HSE06 run on AsNb₃P₅Ta₃ in P1, neutral V_Ta center (next to 2 As and 4 P), pure-element reservoirs, 48-atom supercell (remark: doubtful: it includes the strain energy of another functional's geometry) finished: formation energy = 4.5 eV
mBEEF run on half-Heusler MgPtSn, neutral Mgᵢ center, pure-element reservoirs, 24-atom supercell (remark: doubtful: it includes the strain energy of another functional's geometry) finished: formation energy = -0.4 eV
r2SCAN run on CsRbCdHgSb2 in P3m1, neutral H interstitial, 24-atom cell, from the pure elements finished: formation energy = 1.0 eV
vdW-DF3-opt2 run on Cd8Se5Te3 in Pm, neutral Cd vacancy (site 4 of 8), 32-atom cell, from the pure elements (remark: doubtful: it includes the strain energy of another functional's geometry) finished: formation energy = 2.6 eV
SevenNet-0 (machine-learned potential) run on F₂O₉Pb₂Ti₄ in C2/m, neutral V_F center, pure-element reservoirs, 34-atom supercell finished: formation energy = 3.9 eV
SOGGA run on In₅TiZr₄ in P4/mmm, neutral V_Zr center (site 2 of 2), pure-element reservoirs, 40-atom supercell (remark: doubtful: it includes the strain energy of another functional's geometry) finished: formation energy = 1.8 eV
HSE06 run on Cl₄Cs₂F₂Se in I4/mmm, neutral V_Se center, pure-element reservoirs, 36-atom supercell (remark: doubtful: it includes the strain energy of another functional's geometry) finished: formation energy = 8.5 eV
HSE06 run on BiGaZn in F-43m, neutral Nᵢ center, pure-element reservoirs, 24-atom supercell (remark: doubtful: it includes the strain energy of another functional's geometry) finished: formation energy = 1.8 eV
r2SCAN run on CaSSeSr in R3m, neutral V_Se center, pure-element reservoirs, 28-atom supercell finished: formation energy = 5.2 eV
PBEsol run on C₅MoNb₂W₂ in P3m1, neutral W_Mo center, pure-element reservoirs, 40-atom supercell finished: formation energy = 0.0 eV
HSE06 run on AlIn₃N₄ in Pc, neutral V_N center (site 2 of 4), pure-element reservoirs, 32-atom supercell (remark: doubtful: it includes the strain energy of another functional's geometry) finished: formation energy = 2.2 eV
GAM run on La₂Ni₃RhSi₄ in P-4m2, neutral V_Si center (site 1 of 3), pure-element reservoirs, 30-atom supercell (remark: doubtful: it includes the strain energy of another functional's geometry) finished: formation energy = 2.9 eV
PBEsol run on In₂N₆Sc₃Y in Amm2, neutral V_N center (next to 1 In and 5 Sc), pure-element reservoirs, 24-atom supercell finished: formation energy = 3.2 eV
PBEsol run on CaRh2GeP in I4mm, neutral P-on-Ge antisite, 25-atom cell, from the pure elements finished: formation energy = -0.3 eV
HSE06 run on Au₂GaSr₅ in Fmmm, neutral V_Sr center (4-fold site), pure-element reservoirs, 32-atom supercell (remark: doubtful: it includes the strain energy of another functional's geometry) finished: formation energy = 0.5 eV
HSE06 run on LiMgPtSb in F-43m, neutral Mg_Li center, pure-element reservoirs, 32-atom supercell (remark: doubtful: it includes the strain energy of another functional's geometry) finished: formation energy = 1.9 eV
HSE06 run on GeSi₇ in Pmma, neutral Ge_Si center (site 2 of 5), supercell size: 32 atoms, chemical potential limit: Si-rich (remark: doubtful: it includes the strain energy of another functional's geometry) finished: formation energy = 0.0 eV
HSE06 run on KLa2TaO6 in C2/m, neutral O vacancy (site 4 of 4), 40-atom cell, from the pure elements (remark: doubtful: it includes the strain energy of another functional's geometry) finished: formation energy = 6.2 eV
PBEsol run on AsGa₆P₂Sb₃ in P1, neutral V_P center (site 2 of 2), pure-element reservoirs, 24-atom supercell finished: formation energy = 2.4 eV
HSE06 run on CoO₂Zn in Pc, neutral Zn_Co center, pure-element reservoirs, 32-atom supercell (remark: doubtful: it includes the strain energy of another functional's geometry) finished: formation energy = 0.0 eV
r²SCAN+D3(BJ) run on Al4PAsSb2 in I-4, neutral As vacancy, 40-atom cell, from the pure elements finished: formation energy = 4.1 eV
PBEsol run on antifluorite Br₆K₂Os, neutral Br_Os center, pure-element reservoirs, 36-atom supercell (remark: doubtful: the cell's symmetry or starting geometry may have kept it from a lower structure) finished: formation energy = 2.5 eV
HSE06 run on Al₃CuNiPt in P3m1, neutral Cu_Pt center, pure-element reservoirs, 36-atom supercell (remark: doubtful: it includes the strain energy of another functional's geometry) finished: formation energy = 2.1 eV
HSE06 run on InMg₃Rh₃ in R-3m, neutral In_Mg center, pure-element reservoirs, 28-atom supercell (remark: doubtful: it includes the strain energy of another functional's geometry) finished: formation energy = -0.3 eV
TM run on Hf2Se3Te in P2/m, neutral Te-on-Se antisite (site 3 of 3), 24-atom cell, from the pure elements (remark: doubtful: it includes the strain energy of another functional's geometry) finished: formation energy = 0.8 eV
HSE06 run on O₃RuSr in R-3c, neutral V_Ru center, pure-element reservoirs, 30-atom supercell (remark: doubtful: it includes the strain energy of another functional's geometry) finished: formation energy = 1.9 eV
r2SCAN run on Pt₃Ti₂Zr₃ in P6₃/mcm, neutral Pt_Zr center, pure-element reservoirs, 32-atom supercell finished: formation energy = 0.4 eV
PBEsol+D3(BJ) run on BaAgIn6 in P4/mmm, neutral Ba vacancy, 32-atom cell, from the pure elements (remark: doubtful: it includes the strain energy of another functional's geometry) finished: formation energy = 3.7 eV
PBEsol run on Mg3CdZn2Se6 in Cm, neutral Mg vacancy (site 1 of 3), 36-atom cell, from the pure elements (remark: doubtful) finished: formation energy = 4.9 eV
LDA run on Ti2VMo5N4 in Pmm2, neutral N interstitial, 24-atom cell, from the pure elements (remark: doubtful: it includes the strain energy of another functional's geometry) finished: formation energy = -4.2 eV
HSE06 run on Ba3PtAs4 in Immm, neutral Ba vacancy (8-fold site), 40-atom cell, from the pure elements (remark: doubtful: it includes the strain energy of another functional's geometry) finished: formation energy = 3.7 eV
SevenNet-0 (machine-learned potential) run on B₂CNiRhY in I-4m2, neutral Rh_Ni center, pure-element reservoirs, 30-atom supercell finished: formation energy = -0.3 eV